Formula & Case & Method & Work function [eV] \\
\hline
μ-Ta6Ni7(10-11) & slab thickness = 12.3 Å & DFT (LDA) & 4.1 \\